gaseous Cu(tfac)2, from the crystal with space group P-1, 1 formula unit per primitive cell / rev-vdW-DF2 / harmonic wavenumber of the lowest-frequency vibrational mode: 9 1/cm
gaseous InC7H17O2, the monomer of In2(mmp)2(Me)4, from the crystal with space group P21/c, 2 formula units per primitive cell / rev-vdW-DF2 / harmonic wavenumber of the lowest-frequency vibrational mode: 24 1/cm
gaseous Zn2(S2CNEt2)4, from the crystal with space group P21/c, 2 formula units per primitive cell / rev-vdW-DF2 / harmonic wavenumber of the lowest-frequency vibrational mode: 7 1/cm